Computed values

SOGGA predicts that the Pb4GeSe5 (110) surface in I4 (13.4 Å thin film) (remark: doubtful: it includes the strain energy of another functional's geometry) has a surface energy of 0.35 J/m². r2SCAN+rVV10+SOC gives the (001) surface of ZnAs2 in P21/c (3.9 Å film) (remark: doubtful: it includes the strain energy of another functional's geometry) a surface energy of 0.64 J/m².